Simulation summary

TASK predicts that BaTiAs2O8 in P-3, trigonal has a median ħω of optical transitions of 9.787 eV.